Computed values

Q: What does PBEsol on rescaled r2SCAN geometries give for brittle cleavage along a (100) sheet of Si solutes occupying Ti lattice sites in titanium(III) nitride [Fm-3m, no. 225] (Si at 2.79 atoms per nm² = 1 per 4 primitive cells of the plane, no net charge, fracture between atomic planes spaced 2.12 Å, Ti+N-terminated on both sides) (remark: not checked against measurements)?
A: The change in relaxed cleavage energy per silicon atom (energy of segregation from the crystal to the cleaved surface, negative means embrittlement) is 0.10 eV, the relative change in relaxed work of separation with respect to the pure crystal is 1.6 % and the relaxed cleavage energy (sum over both faces) is 3.03 J/m2.